formula & space group & functional & average volume per atom [Å^3/atom] \\
\hline
orthorhombic CuPdTi$_4$ & Cmmm & GGA-PBEsol & 15.3 \\